Calculated properties

With GW (G0W0@PBE), we obtain for fluorite-type PtSn2 (Fm-3m, #225) a calculated energy gap of 0.00 eV.